* *CH3CH(CH3)NCHCHN → *CH3CH(CH3)NCHCH + *N on the Ni/Si-terminated NiSi(111) facet: harmonic transition-state theory on rev-vdW-DF2 (remark: this method missed its lab check on barriers) log₁₀ of the forward rate constant k_f (s⁻¹) at 200 °C 1.7, log₁₀ of the forward rate constant k_f (s⁻¹) at 300 °C 3.6, log₁₀ of the forward rate constant k_f (s⁻¹) at 400 °C 5.0, log10 of the reverse rate coefficient in s⁻¹ per surface site at 300 °C, for unit coverages of the reacting species -2.4
* titanium trialuminide [No. 139], Ti_i, Al3Ti-type structure: RPBE + transition-state theory with r2SCAN vibrations (remark: the same calculation in r2SCAN missed its lab check on diffusion in compounds; its lowest form is Ti on Al's site plus Al interstitial) base-10 logarithm of the point-defect diffusivity (cm²/s) at 300 °C for migration within the basal plane -16.8